Calculated properties

According to ωB97X-D3(BJ), the pre-reaction complex of the gas-phase protolysis SnCl2 + CH3OH → Sn(CH3O)Cl + HCl (singlet) has a H-Cl distance (bond that the reaction forms) of 2.51 Å and a H-Cl Mayer bond order (bond that the reaction forms) of 0.05.